First-principles data

Task: estimate the HISS result for a (0 0 1) slab of CdSe in P4_2/mnm, #136 (thickness t = 8.6 Å) (remark: doubtful: it includes the strain energy of another functional's geometry).
Answer: surface energy σ 0.4 J m-2

Q: What does HSE12s give for the (100) surface of Mg3S2Se in Immm (5.6 Å film) (remark: doubtful: it includes the strain energy of another functional's geometry)?
A: The surface energy σ is 1.1 J m-2.

Q: What does r2SCAN meta-GGA give for a (1 0 0) slab of SrMgGe in Pnma, #62 (thickness t = 15.5 Å)?
A: The surface energy σ is 1.2 J m-2.

Q: What does HSE06 hybrid DFT give for the (11-20) surface of CaHfO3 in R-3 (8.3 Å film)?
A: The surface energy σ is 1.3 J m-2.

Task: estimate the r2SCAN meta-GGA result for a (1 0 0) slab of CaZn2AlSi in I-4m2, #119 (thickness t = 4.0 Å).
Answer: surface energy σ 1.0 J m-2

Q: What does PET-OMAD-S+D3(BJ) (machine-learned potential) give for a (1 1 0) slab of BeZnTe2 in I-42d, #122 (thickness t = 8.3 Å)?
A: The surface energy σ is 0.7 J m-2.

Q: What does vdW-DF2 give for a (0 0 1) slab of Ta5Ru6Cu in Immm, #71 (thickness t = 13.1 Å) (remark: doubtful: it includes the strain energy of another functional's geometry)?
A: The surface energy σ is 1.8 J m-2.

Q: What does DFT-LDA give for a (1 0 1) slab of Ru2IrCuAl2 in P4/mmm, #123 (thickness t = 8.4 Å) (remark: doubtful: it includes the strain energy of another functional's geometry)?
A: The surface energy σ is 2.8 J m-2.

Q: What does r2SCAN meta-GGA give for a (1 0 0) slab of VMo4 in C2/m, #12 (thickness t = 6.3 Å)?
A: The surface energy σ is 3.2 J m-2.

Task: estimate the MACE-MPA-0 (machine-learned potential) result for the (010) surface of TaW2Mo in Imm2 (9.0 Å film).
Answer: surface energy σ 3.1 J m-2

Q: What does MACE-MPA-0 (machine-learned potential) give for a (1 0 0) slab of Nb6WPd in I4/mmm, #139 (thickness t = 11.4 Å)?
A: The surface energy σ is 2.1 J m-2.

Task: estimate the EAM (force field) result for a (1 0 0) slab of Ag5Cu4 in Fmm2, #42 (thickness t = 7.8 Å).
Answer: surface energy σ 1.0 J m-2

Task: estimate the r²SCAN+rVV10 result for the (010) surface of InSeO3F in P21/m (10.2 Å film).
Answer: surface energy σ 0.5 J m-2

Q: What does r2SCAN meta-GGA give for a (1 0 0) slab of Y2Pd2Cu3 in C2/m, #12 (thickness t = 4.4 Å)?
A: The surface energy σ is 1.3 J m-2.

Q: What does DFT (PBEsol) give for a (1 1 0) slab of Mg3Au2In in Pmc2_1, #26 (thickness t = 4.0 Å)?
A: The surface energy σ is 0.9 J m-2.

Q: What does r2SCAN meta-GGA give for a (0 1 0) slab of Ba2MgAl2As4 in C2/m, #12 (thickness t = 8.1 Å)?
A: The surface energy σ is 0.9 J m-2.

Task: estimate the r2SCAN meta-GGA result for the (100) surface of Hf3Zr2Mn in Cmmm (9.7 Å film).
Answer: surface energy σ 1.8 J m-2

Task: estimate the WC result for a (0 0 1) slab of WPd4 in I4/m, #87 (thickness t = 3.8 Å) (remark: doubtful: it includes the strain energy of another functional's geometry).
Answer: surface energy σ 2.3 J m-2

Q: What does MACE-MPA-0 (machine-learned potential) give for the (11-20) surface of PtPd2Ni4 in R3m (6.6 Å film)?
A: The surface energy σ is 1.9 J m-2.

Q: What does r2SCAN meta-GGA give for the (001) surface of TlCdBr3 in Pnma (22.8 Å film)?
A: The surface energy σ is 0.1 J m-2.

Q: What does SCAN+rVV10 give for a (1 0 0) slab of SrIr2Si2 in P4/nmm, #129 (thickness t = 8.3 Å) (remark: doubtful: it includes the strain energy of another functional's geometry)?
A: The surface energy σ is 1.7 J m-2.

Q: What does DFT (PBEsol) give for a (11-20) slab of Al4NP3 in R3m, #160 (thickness t = 3.7 Å)?
A: The surface energy σ is 0.5 J m-2.

Task: estimate the HSE12 result for a (0 1 0) slab of Zr2Ta3Ge4 in P2_1/c, #14 (thickness t = 13.9 Å) (remark: doubtful: it includes the strain energy of another functional's geometry).
Answer: surface energy σ 2.3 J m-2

Task: estimate the DFT (PBEsol) result for the (100) surface of PtAg3 in I4/mmm (4.0 Å film).
Answer: surface energy σ 1.4 J m-2

Q: What does r2SCAN meta-GGA give for the (001) surface of La2IrRhB2N2 in P-4m2 (15.0 Å film)?
A: The surface energy σ is 1.0 J m-2.

Q: What does r²SCAN+SOC give for the (110) surface of Y2RhPd in Fm-3m (9.7 Å film) (remark: doubtful: it includes the strain energy of another functional's geometry)?
A: The surface energy σ is 1.2 J m-2.

Q: What does DFT (PBEsol) give for a (1 1 0) slab of IrRhNi2Al4 in P4/mmm, #123 (thickness t = 6.2 Å)?
A: The surface energy σ is 1.9 J m-2.

Task: estimate the MS2 result for a (1 0 0) slab of BeAs2 in P2_1/c, #14 (thickness t = 8.4 Å) (remark: doubtful: it includes the strain energy of another functional's geometry).
Answer: surface energy σ 0.6 J m-2

Q: What does HSE06 hybrid DFT give for a (10-10) slab of RuRh2Pd in R-3m, #166 (thickness t = 7.7 Å) (remark: doubtful: it includes the strain energy of another functional's geometry)?
A: The surface energy σ is 2.5 J m-2.

Q: What does MEAM (force field) give for a (1 0 0) slab of V8Ni in I4/mmm, #139 (thickness t = 13.0 Å)?
A: The surface energy σ is 2.6 J m-2.

Q: What does MACE-MPA-0 (machine-learned potential) give for a (0 0 1) slab of SrRh2As2 in P2_1/c, #14 (thickness t = 8.4 Å)?
A: The surface energy σ is 0.7 J m-2.

Task: estimate the MS-PBEl result for a (1 0 0) slab of YScSb in P4/nmm, #129 (thickness t = 6.4 Å) (remark: doubtful: it includes the strain energy of another functional's geometry).
Answer: surface energy σ 1.2 J m-2